## W deposition on an W(110) substrate by thermal ALD with sequential exposures to W(CH₃)₆ and then N₂H₄, doses: 10 Pa for 2 s then 100 Pa for 10 s, with 5 s purges
a mean-field microkinetic model on rev-vdW-DF2 (worse than guessing on published processes) results
remark: this model missed its lab check; the model has no sink for the precursor's carbon, so any that stays limits growth; saturation is unsure, as dense layers rebuild the surface; by-products leave only because the model's crowding weakens their binding; self-limited growth, with solid WC favoured
net W growth per cycle at 400 °C: 0.39 atoms/nm²